Simulation summary

a-HfO₂ (6.7 F/nm²), C atom (bonded to 2 O) of intact adsorbed CO2, coverage 0.84 per nm² / PBEsol ΔSCF on r²SCAN+rVV10 geometries (remark: its lab check passed, but had no case like this; one small patch, and a learned potential made the glass; the surface is metastable, as it has a lower form; a bond of the surface opens; less sure, as electrons probably drifted into a level that the hole pulls down) / core-level C 1s binding energy (from the vacuum level of the adsorbate-free surface, calibrated to one measured line) 296.56 eV